Computed values

| Formula | Case | Functional | Remark | Result |
|---|---|---|---|---|
| gaseous ScCl3(NHMe2) | name: trichloro(dimethylamine)scandium | binary-encounter-Bethe (BEB) theory on G0W0 levels//ωB97X-D3(BJ) | not checked against measurements | total cross section for ionization by electron impact at 100 eV 21.4 Å²; total cross section for ionization by electron impact at 200 eV 16.7 Å²; total cross section for ionization by electron impact at 500 eV 9.69 Å²; total cross section for ionization by electron impact at 1000 eV 5.84 Å² |
| the reaction AlClI2* → AlI2* + Cl* on Al/Co-terminated CoAl(110) precovered with 6.6 Cl per nm² | 0.91 nm² cell | rev-vdW-DF2 | this method missed its lab check on clean surfaces' barriers; the layer rearranges into a higher form than its reference, and a lower one may exist; the program warned about an electronic state; no saddle was found on the path | maximum energy along the proposed reaction path, relative to the adsorbed reactant 0.62 eV |